Calculated properties

* rhombohedral Al4NiPt3 in R3: EAM (force field) (remark: without LO-TO splitting) highest-frequency Γ mode without LO–TO splitting 317 cm⁻¹
* orthorhombic W2TeS6O3 in Cmmm: GGA-PBEsol E_f -0.46 eV per atom